Calculated properties

With HSE06, on r²SCAN's cells, we obtain for Tl4SiO4 (space group P42/n) a HSE06 band gap pressure coefficient of -147 meV per GPa and a dE_g/d(ln V) (HSE06) of 3.51 eV.